Simulation summary

r²SCAN run on karrooite (MgTi2O5) in Cmcm finished: lattice dilation term of the bandgap temperature coefficient at 300 K = -0.03 meV/K, zero-point lattice expansion (ZPLE) contribution to the band gap ZPR = -16 meV, band gap shift at 300 K due to zero-point and thermal lattice expansion = -19 meV